First-principles data

r2SCAN+rVV10 with HSE06 band edges predicts that Pb(111) on BP(110) (zinc blende structure) has an electron barrier height of 1.30 eV.
r2SCAN+rVV10 predicts that cubic GeTe(100)/orthorhombic Ag2SO4(001) has an ideal work of separation of 0.59 J m⁻², a shortest film–substrate distance of 2.07 Å and a potential step due to the interface dipole of -0.68 eV.
r2SCAN with hybrid band edges gives amorphous Al0.9B0.1O1.5 deposited on GaN (remark: a learned potential made the glass; this method failed a lab check: barrier for electrons) a conduction-band edge of Al0.9B0.1O1.5 above that of GaN of 2.645 eV.
a dielectric-dependent hybrid + SOC gives the PbHfxTi1−xO3 (x = 0.25)/NaNbO3 heterojunction (substrate: NaNbO3(001)) a valence-band edge of PbHf0.25Ti0.75O3 above that of NaNbO3 of 1.313 eV, a theoretical band gap of PbHf0.25Ti0.75O3 of 2.401 eV and a theoretical band gap of NaNbO3 of 3.531 eV.
r²SCAN predicts that the interface between TiB and BP(110) has an interface energy E_int of 0.64 J m⁻².
r2SCAN+rVV10 predicts that hexagonal Co(10-11)/cubic ZrRu(110) has an ideal work of separation of 4.50 J m⁻², a shortest film–substrate distance of 2.54 Å and a ΔΦ (Co relative to ZrRu) of 0.58 eV.
r²SCAN gives the interface between LaPt2 and InGaAs2(001) an interface energy E_int of 0.17 J m⁻².
r²SCAN gives a crystalline V3TaN4 gate on amorphous Al2O3, interfacial oxygen 2 nm⁻² (remark: a learned potential made the glass) a vacuum work function of the separated metal slab of 4.585 eV and a work per unit area to separate the interface without relaxation of 2.732 J m⁻².
HSE06 gives cubic CuBr(110) covered by cubic ZnSe(110) (remark: not checked against measurements) a valence-band edge of ZnSe above that of CuBr of -0.50 eV and a conduction-band edge of ZnSe above that of CuBr of -0.33 eV.
r2SCAN+rVV10 with HSE06 band edges predicts that P63mc AlN(11-20) on Cm AlGa3N4(010) [wurtzite (11-20)] has a valence-band edge of AlN above that of AlGa3N4 of -0.64 eV and a conduction-band edge of AlN above that of AlGa3N4 of 1.27 eV.
r2SCAN+rVV10 gives cubic Rh(111)/hexagonal SrIn2P2(0001) (remark: this method failed a lab check: work of separation) an ideal work of separation of 2.88 J m⁻².
r2SCAN+rVV10 gives Fm-3m SrF2(110) on I41/amd Mo2N(001) (remark: an idealized interface; this method failed its lab check) an inverse interface capacitance (electronic and ionic response) of -3.5 m²/F and a ΔEOT (relaxed ions) of -1.2 Å.